Computed values

At the r²SCAN level, SnO2 [P42/mnm] (rutile-type structure, in tension along [110], other stresses relaxed) shows a minimum phonon frequency over q-points commensurate with a small supercell at a tensile strain of 7.5% (excluding acoustic modes at Γ, imaginary given as negative) of 1.91 THz.
At the r²SCAN level, V_O + 2 F near the a-La2O3/a-SiO2 interface (0.5 Å into the amorphous La2O3 from interface 1) (remark: one site in one model; not checked against measurements) shows a passivation reaction energy at the midgap Fermi level of amorphous La2O3, chemical potential set by F2 molecules (negative if exothermic) of -10.53 eV and a reaction energy of defect + 2 HF → passivated defect + H2 (negative if exothermic), Fermi level at mid-gap of amorphous La2O3 of -4.89 eV.
According to r²SCAN with half a core hole, an O atom (of a hydroxyl; neighbours Ga at 1.87 Å (which has 4 O), In at 2.16 Å (5 O); H at 1.006 Å; 1.01 Å from the defect) at interstitial H (charge +1; as a hydroxyl; nearest metals Ga at 2.5 Å, Zn at 2.6 Å, Ga at 2.7 Å, In at 2.7 Å and In at 2.8 Å) in amorphous In-Ga-Zn oxide (In:Ga:Zn = 1:1:2) (remark: such values missed their lab check; a learned potential made the glass; includes a lasting rearrangement of the glass) has an E_onset(with defect) − E_onset(without defect) for the same atom's O K-edge absorption of 1.54 eV and a change in oxygen K-edge X-ray absorption centroid energy from that of the same atom without the defect of 1.62 eV.
At the r²SCAN+rVV10 level, Ba on Ge's site in α-GeSe [Pnma] shows a shortest Ba–Se separation, defect charge 0 of 3.12 Å and an off-center distance of the Ba dopant, charge state 0 of 0.60 Å.
According to DD-PBE0 on HSE06 geometries, the complex formed by a silicon atom occupying an arsenic lattice site and a silicon atom occupying an arsenic lattice site (Si_As–Si_As) in cubic AsGa (charge -1, spin 1/2, about C2v symmetry, nucleus: As with 4 Ga at 2.45 to 2.46 Å, 4.01 Å from the atom with the most spin, mean of 2 alike) (remark: probably depends on the cell's size; rough, as it's sensitive to the k-mesh; the isotropic part lacks core polarization) has an isotropic hyperfine coupling to arsenic-75 of -7.30 MHz and a ⁷⁵As anisotropic hyperfine constant b (A∥ = a + 2b) of 6.37 MHz.
According to r²SCAN, an O atom (bonded to 2 In and 1 Ga at 1.84 to 2.57 Å) in a-In-Ga-O (cation ratio In:Ga = 2:1) (defect-free, quenched sample 8) (remark: such values missed their lab check; a learned potential made the glass) has a NQCC C_Q for ¹⁷O of 4.44 MHz and an EFG asymmetry parameter η of 0.87.
According to HSE, Cr on Ge's site in diamond-cubic Ge [Fd-3m] (neutral, 2 unpaired electrons) (remark: from a small supercell, whose images affect the defect strongly) has a nearest-neighbor Cr–Ge distance (4 Ge atoms) of 2.48 Å and a stretching force constant between chromium and each of its 4 nearest germanium atoms of 6.2 eV/Å².
At the harmonic transition-state theory on rev-vdW-DF2 level, the surface reaction C2H5* + O* ⟶ C2H4* + OH* on the Ir(100) slab (remark: this method missed its lab check on barriers; a lower path, on which other bonds change too, may exist) shows a log₁₀(k1/s⁻¹), forward step, per site with θ = 1 for each adsorbed reactant, T = 200 °C of 5.8, a log₁₀(k1/s⁻¹), forward step, per site with θ = 1 for each adsorbed reactant, T = 300 °C of 6.8, a log₁₀(k1/s⁻¹), forward step, per site with θ = 1 for each adsorbed reactant, T = 400 °C of 7.6 and a log10 of the backward rate constant in site⁻¹ s⁻¹ at 300 °C and unit coverages of 2.3.
According to r²SCAN+rVV10//rev-vdW-DF2, the elementary step MoOCl4* → MoOCl3* + Cl* on Cl-covered Mo(321) with 7.2 preadsorbed Cl atoms per nm² (1.11 nm² cell) (remark: the same calculation in rev-vdW-DF2 missed its lab check on clean surfaces' barriers; an adsorbed state may be short-lived; it may split as it lands; the saddle has no imaginary mode on a rigid slab; the layer rearranges into a higher form than its reference, and a lower one may exist) has an intrinsic activation energy of the surface step, from the adsorbed reactant of 0.08 eV.
At the HISS level, interstitial hydrogen near the HfO2/Ge(001) heterointerface (2.3 Å into the Ge from interface 2, the lower (001) face of Ge against HfO2, bonded to 2 Ge at charge +1, bonded to 1 Ge at charge -1) (remark: one site in one model; one charge is only metastable; its depth differs with its charge; the same calculation in HSE06 missed its lab check) shows a +1/-1 trap level above the germanium valence band edge of -0.08 eV and a 0/-1 trap level above the germanium valence band edge of -0.75 eV.
According to r²SCAN, Ti at the coincidence interface of Cu(111) with Ta-terminated WC-type TaN(0001) (most stable interstitial site that displaces no host atom, one solute atom per 0.66 nm², matched at 4:3 surface cells, rotated by 30°, TaN strained by -0.6% and -0.6%) (remark: not checked against measurements; an idealized interface, with no sites tried inside the TaN) has a segregation energy ΔE_seg from a bulk Cu substitutional site (negative if bound) of 1.02 eV.
At the RPBE//rev-vdW-DF2 level, the IrCl(CO)3* → IrCl(CO)2* + CO* step on a mixed Al/Ir-terminated IrAl(110) slab carrying 7.8 co-adsorbed H per nm² (1.02 nm² cell) (remark: a bond is so stretched that an adsorbate may be little more than its pieces; an adsorbed state may be short-lived; the layer rearranges into a higher form than its reference, and a lower one may exist; further bonds break past the saddle) shows an intrinsic activation energy of the surface step, from the adsorbed reactant of 0.47 eV.
According to DD-r²SCAN, C on Si's site next to interstitial H in alpha-quartz SiO2 [P3221] (net spin 0 μB at charge +1 and 1 μB at charge 0, in a metastable form at charge +1) (remark: it has rearranged away from the named sites; one charge is never the lowest (negative U)) has a donor level (1+/0) above Ev of 6.49 eV and a donor level (1+/0) below Ec of 4.09 eV.
At the r²SCAN+rVV10 level, the ligand transfer F* + Al(CH3)3 → CH3* + AlF(CH3)2, which hands CH3 to a top Y atom (originally bonded to 3 O and 3 F) on fluorinated bixbyite Y2O3(111), with 3.1 F per nm² (1.94 nm² cell) shows a length of the newly formed C-Y bond in the product of 2.67 Å.
At the rev-vdW-DF2 level, the band of the wag of NH2 bonded to Si (mixed with the rock of CH3 bonded to Si; the lower in wavenumber of 2 such; one mode per cell) at the reacting site after the step N-H* + SiMe3(NMe2) → N-SiMe3* + HNMe2 on amorphous Si3N4 with 4.3 NH2 and 4.3 NH per nm² (1.2 nm² cell) (remark: such values missed their lab check in r2SCAN+rVV10; one small patch, and a learned potential made the glass; the product may have lower forms; less sure, as it couples to atoms that were held) shows a harmonic wavenumber of 656 cm-1.
At the HSE06 on r²SCAN geometries level, an O atom (bonded to 1 In and 3 Zn; 3.22 Å from the defect) at an O vacancy (charge +2; the missing O was bonded to 2 In and 2 Zn; nearest metals Zn at 1.7 Å, In at 2.2 Å, In at 2.3 Å, Zn at 2.9 Å and Zn at 3.2 Å) in a-In-Zn-O (cation ratio In:Zn = 1:2) (remark: such values missed their lab check; a learned potential made the glass) shows a NQCC C_Q for ¹⁷O of -2.51 MHz.
According to harmonic transition-state theory on rev-vdW-DF2, the reaction Ru(dmbd)* → Ru* + dmbd* on Al/Ru-terminated RuAl(110) (dmbd: 2,3-dimethylbutadiene) (remark: this method missed its lab check on barriers; a much lower path may exist; DFT didn't follow the whole path) has a log₁₀ of the forward rate constant kf (s⁻¹) at 200 °C of -1.0, a log₁₀ of the forward rate constant kf (s⁻¹) at 300 °C of 1.0, a log₁₀ of the forward rate constant kf (s⁻¹) at 400 °C of 2.4 and a log10 of the backward rate constant in site⁻¹ s⁻¹ at 300 °C and unit coverages of 3.4.
At the r²SCAN level, the complex formed by a carbon atom occupying an oxygen lattice site and a silicon atom occupying a hafnium lattice site (C_O–Si_Hf) in baddeleyite-type HfO2 (on the O site with 4 Hf neighbours at a mean 2.20 Å, net spin 1 μB at charge +1 and 0 μB at charge 0) (remark: it has rearranged away from the named sites; one charge is never the lowest (negative U); the host also self-traps holes; such energies were too low in their lab check) shows a vertical photoluminescence energy for hole capture at charge 0 of 1.63 eV and a vertical photoionisation energy for hole release from charge state +1 of 3.90 eV.
According to PBEsol on HSE06 geometries, interstitial H (charge -1; 1.3 Å into the amorphous SiO2 from the Si0.75Ge0.25/SiO2 interface at the channel's lower face; nearest its centre are H at 0.0 Å, Si at 1.5 Å and H at 2.3 Å) in a stack of HfO2 with an interfacial layer of SiO2 on Si0.75Ge0.25(001) strained to match silicon (remark: atoms' shifts narrowly missed their lab check; one small model of the interface; the alloy is an ordered stand-in) has an initial-state contribution to the defect-induced Si 2p binding-energy shift ΔEB of an individual atom 3.8 Å from the defect center (algebraically lower of 2 distinct shifts at that distance) of -0.04 eV, a defect-induced chemical shift of the silicon 2p binding energy (initial state, one atom, higher-valued of 2 environments at 3.8 Å from the defect centre) of 0.02 eV and an initial-state O 1s XPS shift produced by the defect at a single atomic site 3.9 Å from its center of -0.06 eV.
According to HSE06 on r²SCAN geometries, an O atom (bonded to 2 Ga and 1 Zn; 3.11 Å from the defect) at an O vacancy (charge +2; the missing O was bonded to 2 Ga and 1 Zn; nearest metals Ga at 3.0 Å, Zn at 3.0 Å, Ga at 3.0 Å, Ga at 3.0 Å and Ga at 3.7 Å) in a-Ga-Zn-O (cation ratio Ga:Zn = 1:1) (remark: such values missed their lab check; a learned potential made the glass; includes a lasting rearrangement of the glass) has a NQCC C_Q for ¹⁷O of 5.22 MHz.
At the r²SCAN level, a Ga atom (bonded to 4 O at 1.84 to 1.92 Å) in Ga2O3 (amorphous) (defect-free, quenched sample 7) (remark: such values missed their lab check; a learned potential made the glass) shows a ⁷¹Ga quadrupolar coupling constant C_Q of -20.3 MHz and an EFG asymmetry parameter η of 0.48.
At the LAK on r²SCAN geometries level, a Zn atom (bonded to 4 O; 3.75 Å from the defect) at interstitial H (charge -1; as H on metal; nearest metals Zn at 1.6 Å, Zn at 1.7 Å, In at 3.3 Å, Zn at 3.5 Å and In at 3.6 Å) in a-In-Zn-O (cation ratio In:Zn = 1:1) (remark: such values missed their lab check; a learned potential made the glass; usually not the lowest form at this charge) shows a nuclear quadrupole coupling constant C_Q of ⁶⁷Zn of 17.9 MHz.
At the r²SCAN+rVV10 on rescaled r²SCAN geometries level, the V_Al–S complex in Al3Ni2 [P-3m1] (the lowest of the inequivalent Al sites, S next to 5 Ni and 6 Al, including the vacancy's formation, S taken from H2S with release of H2, removed Al referred to the pure element) (remark: not checked against measurements) shows a dissolution energy neglecting zero-point vibrations of 1.59 eV and an E_sol incl. r2SCAN ZPE of 1.48 eV.
According to HSE06 on r²SCAN geometries, a Zn atom (bonded to 4 O; 3.78 Å from the defect) at an O vacancy (charge +2; the missing O was bonded to 1 In, 1 Ga and 2 Zn; nearest metals Zn at 2.1 Å, Zn at 2.3 Å, In at 2.4 Å, Ga at 2.4 Å and Zn at 3.3 Å) in amorphous In-Ga-Zn oxide (In:Ga:Zn = 2:1:3) (remark: such values missed their lab check; a learned potential made the glass) has a nuclear quadrupole coupling constant C_Q of ⁶⁷Zn of 24.3 MHz.